Lu₄BiP₃ (space group I4/mmm, No. 139) by r2SCAN+rVV10 → net magnetic moment μ 0.00 μB/atom
rock-salt NaF (space group Fm-3m) by DFT-r2SCAN → net magnetic moment μ 0.00 μB/atom
Bi₂GaO₅ (space group C2/c, No. 15) by DFT-HSE06 → net magnetic moment μ 0.00 μB/atom
ErWC₂ (space group R-3m, No. 166) by DFT-r2SCAN (remark: 4f moments left out) → net magnetic moment μ 0.00 μB/atom
Cu₃Ag₄ (space group R-3m, No. 166) by DFT-r2SCAN → net magnetic moment μ 0.00 μB/atom
Pb₂Lu₂O₇ (space group Fd-3m, No. 227) by DFT-r2SCAN → net magnetic moment μ 0.00 μB/atom
Cs2AgTaSe4 (space group Fddd) by DFT-r2SCAN → net magnetic moment μ 0.00 μB/atom
AuTl₂Sn₃ (space group P-3m1, No. 164) by DFT-r2SCAN → net magnetic moment μ 0.00 μB/atom
A15 Nb₃Bi by DFT-r2SCAN → net magnetic moment μ 0.00 μB/atom
Ti₃CBi (space group Cmcm, No. 63) by DFT-r2SCAN → net magnetic moment μ 0.00 μB/atom
NbIrGe (space group Pnma, No. 62) by DFT-r2SCAN → net magnetic moment μ 0.00 μB/atom
Zr₃S₄ (space group Cmmm, No. 65) by DFT-r2SCAN → net magnetic moment μ 0.00 μB/atom
Ca₂Au₂Pb (space group P4/mbm, No. 127) by DFT-r2SCAN → net magnetic moment μ 0.00 μB/atom
Pt₄Ag (space group R-3m, No. 166) by DFT-r2SCAN → net magnetic moment μ 0.00 μB/atom
Mg₄PtAl₃Cr₄S₁₆ (space group P2/m, No. 10) by DFT-HSE06 → net magnetic moment μ 0.00 μB/atom
Sc₂₀O₁₉ (space group I4/m, No. 87) by DFT-r2SCAN → net magnetic moment μ 0.00 μB/atom